First-principles data

According to GGA-PBEsol, the band of the Hf-O stretch of OH bonded to Hf (mixed with the bend of OH bonded to Hf; the 2nd highest in wavenumber of 3 such; one mode per cell) at the reacting site before the step Hf-O-H* + SiCl4 → Hf-O-SiCl3* + HCl (earlier: HfCl4 binds at O-H and loses Cl as HCl, then H2O replaces the grafted group's Cl with OH, releasing HCl (three times)) on α-cristobalite SiO₂(101) with a single-silanol density of 4.9 nm⁻² (1.6 nm² per periodic cell) (remark: not checked against measurements; less sure, as it couples to atoms that were held) has an infrared intensity (per cell, field normal to the surface) of 1.7 km/mol. At the r2SCAN+rVV10 level, the band of the Ge-H stretch of GeH bonded to B, Ge and two Si (one mode per cell) at the reacting site after the step BH3(g) + H* → BH2* + H2(g) (at a surface Ge atom next to Ge) on H-terminated Si(001)-(2×1) (2.4 nm² per periodic cell) (remark: not checked against measurements; this method's intensities are noisy on Si and Ge, and weak ones by twofold or more; the product may have lower forms) shows an infrared intensity (per cell, field normal to the surface) of 14 km/mol.